1. amorphous InGaZnO4 of low density (5.53 g/cm³), Zn atom (bonded to 5 O; 3.82 Å from the defect) at an O vacancy (charge +2; the missing O was bonded to 1 Ga and 3 Zn; nearest metals Ga at 2.3 Å, Zn at 2.6 Å, Zn at 3.1 Å, Zn at 3.5 Å and Ga at 3.6 Å): DFT (r2SCAN) (remark: not checked against measurements; a learned potential made the glass; without the cell's charged background, about 0.2 eV higher per unit of positive charge; with the core hole its sign may differ) Zn 1s BE shift (initial state only) vs. mean Zn BE of the defect-free film -0.33 eV, initial-state Zn 1s core-level binding energy shift relative to the same atom in the defect-free structure -0.04 eV